Computed values

According to r2SCAN-D4//ωB97X-D3(BJ), the dissociative attachment of a free electron to HOF (gas phase, products OH⁻ and F) (remark: not checked against measurements) has a thermodynamic threshold energy at 0 K of 0.38 eV.
According to HSE06//r2SCAN+rVV10, initially clean, siloxane-capped alpha-quartz SiO2(0001) after adsorption of 4.9 × 10¹⁴ HCl molecules/cm² (surface unit cell of 1.44 nm²) (remark: a rebuilt layer, which a real surface needn't reach) has an E_HOMO of the slab's top half (vs. vacuum level) of -8.90 eV and a lowest unoccupied eigenvalue of the upper half of the slab, aligned to the vacuum level of -1.32 eV.
According to scalar-relativistic CCSD(T), a two-atom system of uncharged Ga and Hg in free space (zero of energy at infinitely separated atoms, lowest electronic state obtained) (remark: not checked against measurements) has an energy relative to the separated atoms at R = 0.8 Å of 527.3 eV, an energy relative to the separated atoms at R = 0.9 Å of 328.0 eV, an energy relative to the separated atoms at R = 1 Å of 208.6 eV, an energy relative to the separated atoms at R = 1.1 Å of 132.1 eV, an energy relative to the separated atoms at R = 1.2 Å of 84.18 eV and an energy relative to the separated atoms at R = 1.3 Å of 53.95 eV.
According to HISS + transition-state theory with a kT/h prefactor, a regular Si-N bond near the interface of nitrided SiO2 on 4H-SiC(11-20) (0.8 Å into the 4H-SiC from interface 1, total charge 0, reaction: among the atoms of Si-N + H2O, a step that breaks Si-O and O-H and forms Si-O, Si-O and N-H) (remark: one path at one site in one model; a more direct path may be much lower; not checked against measurements) has a base-10 logarithm of the zero-point-corrected forward rate in s⁻¹ at 125 °C of -9.3, a base-10 logarithm of the zero-point-corrected forward rate in s⁻¹ at 400 °C of 0.0, a log10(k_rev/s⁻¹) with zero-point energy correction at 125 °C of -2.3 and a log10(k_rev/s⁻¹) with zero-point energy correction at 400 °C of 4.1.
At the harmonic transition-state theory on rev-vdW-DF2 level, the reaction cyclo[C(CH2CH3)(O)CHCHCHCH]* → (EtCp)* + O* on Mo(110) (remark: this method missed its lab check on barriers) shows a decadic logarithm of the forward rate coefficient in s⁻¹ at 200 °C of 10.8, a decadic logarithm of the forward rate coefficient in s⁻¹ at 300 °C of 11.2, a decadic logarithm of the forward rate coefficient in s⁻¹ at 400 °C of 11.5 and a lg(k_rev/s⁻¹) at 300 °C, site-normalised, unit coverages of -3.5.
At the HISS + transition-state theory with a kT/h prefactor level, unsaturated Si bond on an Si atom bonded to one Ge, one O and one Si near the interface of HfO2/SiO2 on Si0.5Ge0.5(001) with the in-plane lattice constant of Si (0.7 Å into the Si0.5Ge0.5 from interface 1, the upper (001) face of Si0.5Ge0.5 against SiO2, total charge 0, reaction: Si• + HF → Si-F + H) (remark: one path at one site in one model; the released atom ends up bonded, not free; an end point may not be fully relaxed; not checked against measurements) shows a base-10 logarithm of the zero-point-corrected forward rate in s⁻¹ at 125 °C of -1.1, a base-10 logarithm of the zero-point-corrected forward rate in s⁻¹ at 400 °C of 4.9, a log10(k_rev/s⁻¹) with zero-point energy correction at 125 °C of -11.1 and a log10(k_rev/s⁻¹) with zero-point energy correction at 400 °C of -1.1.
According to LAK on r2SCAN geometries, an O atom (bonded to 3 Ga; 2.84 Å from the defect) at interstitial H (charge +1; as a hydroxyl; nearest metals Ga at 2.4 Å, Ga at 2.5 Å, Ga at 2.5 Å, Ga at 2.7 Å and Ga at 2.8 Å) in amorphous form of Ga2O3 (remark: such values missed their lab check; a learned potential made the glass) has a ¹⁷O quadrupole coupling C_Q (eQV_zz/h) of 5.61 MHz.
According to r2SCAN+rVV10//rev-vdW-DF2, Si adatom on Rh(111) already carrying 7.0 SiCl species/nm² (1.01 nm² surface supercell) (remark: the same calculation in rev-vdW-DF2 missed its lab check on clean surfaces; the slab's lower magnetic state isn't used) has a reaction energy of formation from gaseous SiH4 and gaseous H2 of -1.39 eV and a weakening of adsorption relative to the clean surface (positive if weaker) of 0.16 eV.
According to rev-vdW-DF2//r2SCAN+rVV10, the etch step (*Ge)(*Si)(*SiCl)SiCl + HCl(g) → (*Si)(*SiCl)SiCl2 + *GeH (HCl breaking the Si-Ge back bond; Ge in place of one of the site's Si neighbours) on (100) silicon with a 2×1 dimer reconstruction and every dimer atom singly Cl-terminated (1.18 nm² supercell) (remark: r2SCAN+rVV10 missed its lab check on barriers) has an energy barrier from the adsorbed reactants to the transition state of 1.52 eV, a saddle-point energy relative to the separated-reactant asymptote of 1.37 eV, an activation energy of the reverse reaction of 1.08 eV and an overall E_a (max. rise from any state to a later state) of 1.52 eV.
According to DFT-HSE06, F_N in zinc blende BN has a nearest-neighbor F-B distance (charge state +2) of 1.76 angstrom, a F dopant offset from the lattice site at q = +2 of 0.04 angstrom, a nearest-neighbor F-B distance (charge state +1) of 1.63 angstrom, a F dopant offset from the lattice site at q = +1 of 0.19 angstrom, a nearest-neighbor F-B distance (charge state 0) of 1.53 angstrom and a F dopant offset from the lattice site at q = 0 of 0.30 angstrom.
At the r2SCAN+rVV10 level, NaCl-type MgO with 1 Be substituted for Mg per 16 formula units ((001) film clamped to the lattice of TiN, space group Cm, pseudocubic axes a ≤ b) (remark: not checked against measurements; includes local shifts around the defects) shows a mean polar displacement Δ_Mg along a of 0.020 angstrom, a polar displacement parallel to b averaged over magnesium sites of 0.020 angstrom, an avg. Mg polar shift ∥ c of 0.015 angstrom and a polarization estimated from nominal ionic charges of 12.0 μC/cm2.
At the DFT (LDA) level, strontium-doped tetragonal HfO2 (space group P42/nmc) with Sr on 3.12% of its cation sites and compensating vacancies on 1.56% of its O sites (fully relaxed Hf31SrO63 supercell, one special quasi-random structure) (remark: the same calculation in r2SCAN+rVV10 missed its lab check; the tetragonal cell is distorted, and is tetragonal only on average) shows a relative energy with respect to the ferroelectric Pca2_1 phase of 37.6 meV per formula unit.
According to r2SCAN+rVV10, the reaction Si-O + H2O → Si-OH + H-O of one molecule with one Si-O bond in SiO2 (amorphous, Si:OH = 6:1, model formula Si36O75H6) (unreacted molecule beside one Si–O bond (1.63 Å, chosen for a low saddle-point energy), Si under attack 4-fold coordinated by O, leaving O 2-fold by Si at 138° to the bond) (remark: the glass is a bond-switching model) has a q_Bader(attacked Si) of 3.26 e, a Bader effective charge of the departing O atom of -1.64 e, a net atomic charge of the molecule's O from Bader analysis of -1.24 e and a Bader effective charge of the H atom that undergoes transfer of 0.62 e.
At the ωB97M-V/SMD//B3LYP-D4 level, the aqueous cleavage of the Si-Si bond of SiH(GeH3)2-SiH3 (a cluster model of SiGe) by F⁻ (3 further explicit waters, etchant at 1 mol/L, associative path) (remark: this method missed its lab check; the vibrations don't confirm a saddle) shows a Gibbs free energy of the first transition state (Si-F bond formation) relative to the separated reactants at 25 °C of 56.2 kJ/mol.
At the ωB97M-V/SMD//B3LYP-D4 level, the oxidative attack of H2O2 on the Si–Si bond of the SiGe model cluster Si(GeH3)2(OH)-SiH3 in aqueous solution (microsolvated by 3 additional H2O, c(etchant) = 1 mol/L, oxidation in multiple steps) (remark: this method missed its lab check; the change with temperature is unreliable) shows a ΔG‡ at 80 °C (maximum rise in G from the reactants or any prior minimum) of 125.0 kJ/mol and a log10 k (Eyring, per bond, k in s⁻¹, 80 °C, 1 M etchant) of -5.6.
According to rev-vdW-DF2//r2SCAN+rVV10, the reaction Ga(HCOO)3* → Ga vacancy + Ga(HCOO)3(g) at a top Ga atom (originally bonded to 5 F) on GaF3(01-12), fivefold site (surface unit cell of 2.01 nm²) (remark: not checked against measurements; a state may be metastable) has an E_des of the etch product of 3.98 eV.